Simulation summary

Calculations on a (100) slab of InRh<sub>2</sub>Hf<sub>2</sub> (P4/mbm) (3.8 Å film) with HSE06 hybrid DFT yield a theoretical energy gap of 0.00 eV. Calculations on AuCu<sub>3</sub>Ba<sub>2</sub>P<sub>8</sub> (C2) with DFT-LDA (remark: doubtful: the gap is so narrow that the bands may be crossed or inverted) yield a theoretical energy gap of 0.12 eV. Calculations on a (100) slab of Zn<sub>3</sub>CuSr (Cmcm) (12.0 Å film) with r2SCAN meta-GGA yield a theoretical energy gap of 0.00 eV. With DFT (PBEsol), we obtain for In<sub>2</sub>CdGeN<sub>4</sub> (I-42m) (remark: doubtful: the gap is so narrow that the bands may be crossed or inverted) a theoretical energy gap of 0.12 eV.